crystal; symmetry; case; functional; remark; harmonic isotope shift for ⁷Li → ⁶Li substitution at the defect Li site [cm⁻¹]
wurtzite GaN; P63mc; Fe on Ga's site next to interstitial Li, charge 0, Cs symmetry, local vibrational mode: the 6th highest of 6, in a phonon gap; r2SCAN; its lab check passed, but had no case like this; 28.1